{"formula": "a free-standing (001) film of 6 cation layers cut from monoclinic (P21/c) HfO2", "case": "2×1 cell, bare, doped with 2 Lu for Hf and 1 O vacancy per 53 Å² cell, dopants in the middle layers", "xc": "PBEsol on r2SCAN+rVV10 geometries", "remark": "not checked against measurements", "solution energy of lutetium for host + bixbyite Lu₂O₃ → Lu-doped host + monoclinic HfO₂ [eV per Lu]": 0.743, "magnitude of the doping-induced change in the vacuum-level step [eV]": 0.17}
{"formula": "near-interfacial Si-site C in the SiO₂/4H-SiC(1-100) system", "case": "1.3 Å into the 4H-SiC from interface 2, at a site bonded to 3 C + 1 O", "xc": "hybrid DFT (HSE06)", "remark": "one site in one model; this method missed its lab check", "isotropic C-13 hyperfine coupling of the atom with the most spin at charge state -1 [MHz]": 127.0}
{"formula": "gas-phase reaction Ta(CH₃O)Cl₄ + CH₃OH → Ta(CH₃O)₂Cl₃ + HCl", "xc": "PW6B95-D3(BJ)//ωB97X-D3(BJ)", "remark": "the same calculation in ωB97M-V missed its lab check on activation energies", "enthalpy of the singlet transition state relative to the separated reactants at 298 K [kJ mol⁻¹]": -9.2}
{"formula": "the (433) twin boundary in C11b WSi2", "xc": "PBEsol with spin–orbit coupling + Landauer transport", "remark": "the same calculation in r2SCAN missed its lab check on pure metals' clean boundaries; sensitive to the cell, as the crystal has few channels", "AR [fΩ m²]": 14.7, "average electron reflection coefficient [%]": 67.4, "Landauer conductance per unit cross-sectional area [×10¹⁵ S/m²]": 0.04587}
{"formula": "amorphous ternary oxide containing indium and gallium in a mole ratio of 2 to 1", "case": "In atom (bonded to 6 O at 2.10 to 2.45 Å), defect-free, quenched sample 7", "xc": "DFT (r2SCAN)", "remark": "such values missed their lab check, which had only other elements; a learned potential made the glass", "¹¹⁵In quadrupole coupling C_Q (eQV_zz/h) [MHz]": 221, "electric field gradient asymmetry parameter": 0.66}
{"formula": "β-gallium sesquioxide", "case": "beryllium atom occupying a gallium lattice site paired with the oxygen vacancy, charge +1, on the O site with 3 Ga at 1.84 to 1.94 Å and the Ga site with 4 O at 1.84 to 1.87 Å, atom: Ga with 5 O at 1.89 to 2.02 Å, 2.2 Å from the defect", "xc": "PBEsol ΔSCF on r2SCAN geometries", "remark": "such values missed their lab check, which had only other elements", "Ga 2p core-level shift relative to the same site in the perfect crystal [eV]": 0.85, "Ga 2p core-level binding energy shift relative to the average over Ga sites in the perfect crystal [eV]": 0.78}
{"formula": "Ga on Pd's site in amorphous Pd80Si20", "case": "mean over sites", "xc": "RPBE on r2SCAN geometries", "remark": "not checked against measurements; a learned potential made the glass; some hops end in hardly any well; only 1 site gave a value; sites were chosen for an easy hop of the host's atom", "energy barrier for hopping into an adjacent Pd vacancy [eV]": 0.21}
{"formula": "α-aluminum(III) oxide", "case": "zinc atom occupying an aluminum lattice site paired with a zirconium atom occupying an aluminum lattice site, charge -1, spin 1/2, about C1 symmetry, nucleus: Al with 6 O at 1.85 to 2.01 Å, 3.52 Å from the atom with the most spin", "xc": "r2SCAN on HSE06 geometries", "²⁷Al quadrupolar coupling constant [MHz]": -5.55, "Voronoi spin population of the atom [electrons]": 0.005}
{"formula": "the reaction CH3CCH2* → CH3CCH* + H* on Al-terminated Ni2Al3(10-11)", "xc": "optB88-vdW//rev-vdW-DF2", "remark": "the same calculation in rev-vdW-DF2 missed its lab check", "activation barrier relative to the adsorbed reactant [eV]": 0.53}
{"formula": "4H-SiC", "sg": "P63mc", "case": "B on C's site next to Mg on Si's site, on the hexagonal site of Si and the quasi-cubic site of C, net spin 2 μB at charge +1 and 1 μB at charge 0, in a metastable form at charge +1", "xc": "DD-r2SCAN", "remark": "one charge is never the lowest (negative U)", "configuration-coordinate difference ΔQ between the q = +1 and q = 0 equilibrium geometries [amu^½ Å]": 0.77, "peak atomic displacement for the +1/0 charge-state pair [Å]": 0.06}
{"formula": "Ti(CH₃)Cl₃* → TiCl₃* + CH₃* on Al-terminated Al₃Ti(110) with 7.1 CH₃ nm⁻² preadsorbed", "case": "1.4 nm² cell", "xc": "harmonic transition-state theory on optB88-vdW//rev-vdW-DF2", "remark": "the same calculation in rev-vdW-DF2 missed its lab check on clean surfaces' barriers; an adsorbed state may be short-lived; the layer has a lower arrangement that the search missed; the saddle has no imaginary mode on a rigid slab; the program warned about an electronic state; the search may have missed a lower arrangement of the layer; the layer is metastable; a lower path may have been missed; may be too fast, as any rise to the separated fragments isn't counted", "decadic logarithm of the forward rate coefficient in s⁻¹ at 200 °C": -2.6, "decadic logarithm of the forward rate coefficient in s⁻¹ at 300 °C": -0.1, "decadic logarithm of the forward rate coefficient in s⁻¹ at 400 °C": 1.7}
{"formula": "amorphous InGaZnO_x (In/Ga/Zn molar ratio 2/1/3)", "case": "In atom (bonded to 5 O; 3.50 Å from the defect) at an O vacancy holding one H (charge -1; as H on metal; the missing O was bonded to 2 In and 2 Zn; nearest metals Zn at 1.7 Å, In at 1.8 Å, Zn at 2.0 Å, In at 2.4 Å and In at 3.5 Å)", "xc": "LAK on r2SCAN geometries", "remark": "such values missed their lab check, which had only other elements; a learned potential made the glass; it may ionize in a larger cell; metals trap two of the electrons, and in HSE06 such forms are almost never as stable as charge +1", "¹¹⁵In quadrupole coupling C_Q (eQV_zz/h) [MHz]": -295}
{"formula": "hydroxylated SnO₂(110) surface of rutile carrying 4.7 terminal plus 4.7 bridging OH per nm²", "case": "C atom (in C2H5Zn; bonded to 2 H, C and Zn) of the adsorbed product of the step O-H* + ZnEt2 → O-ZnEt* + C2H6, coverage 0.78 per nm²", "xc": "HSE06 ΔSCF on r2SCAN+rVV10 geometries", "remark": "not checked against measurements; the product may have lower forms", "ΔBE(C 1s) relative to C bonded to 2 H, C and Zn in gaseous ZnEt2 [eV]": -0.70}
{"formula": "bare monoclinic HfO2(-111)", "case": "C atom (bonded to 3 H and N; one of 6 alike) of intact adsorbed SiH(NMe2)3, coverage 0.76 per nm²", "xc": "r2SCAN on r2SCAN+rVV10 geometries", "ground-state q_Bader(C) [e]": 0.33, "Bader atomic charge q(C) in the core-hole final state, hole charge counted [e]": -0.79, "extra electrons in the adsorbate's Bader volumes with the core hole relative to the ground state (overestimate of charge transfer)": 0.14, "range of initial-state C 1s core-level shifts among like atoms (max − min) [eV]": 0.37}
{"formula": "amorphous InGaZnO_x (In/Ga/Zn molar ratio 1/3/2)", "case": "O atom (bonded to 2 Ga and 1 Zn at 1.85 to 2.04 Å), defect-free, quenched sample 6", "xc": "DFT (r2SCAN)", "remark": "such values missed their lab check; a learned potential made the glass", "NQCC C_Q for ¹⁷O [MHz]": 5.66, "electric field gradient asymmetry parameter": 0.48}
{"formula": "gas-phase dissociative ionization e⁻ + V(NtBu)H3 → VH3 + NtBu⁺ (rearranged) + 2 e⁻", "xc": "ωB97M-V//ωB97X-D3(BJ)", "remark": "not checked against measurements; unsure, as CCSD(T) disagrees; the double hybrid and the other functionals disagree", "thermochemical onset at 0 K [eV]": 9.86}